Simulation summary

Formula & Symmetry & System & Theory & Remark & ZFS parameter D (spin-spin only) [MHz] & Magnitude of the zero-field splitting parameter E (spin-spin contribution only) [MHz] \\
\hline
C & Fd-3m & Mg on C's site next to a vacancy of C, charge -1, spin 3/2, about C2h symmetry & r2SCAN on HSE06 geometries & such values missed their lab check; the ground state is unsure; not corrected for spin contamination; values under 150 MHz may be the supercell's & 568 & 1 \\
4H-SiC & P63mc, No. 186 & Ca_{Si}, polytype: 4H, site: Si (k), charge: +1, electron spin: 3/2, symmetry: ~Cs & HSE06 & such values missed their lab check; a state with opposed spins is lower; the ground state is unsure; not corrected for spin contamination; values under 150 MHz may be the supercell's; D's sign means little & -271 & 79 \\